Computed values

## Li₂TaSbO₆ (R3)
vdW-DF-cx results
cell volume per atom: 11 Å^3/atom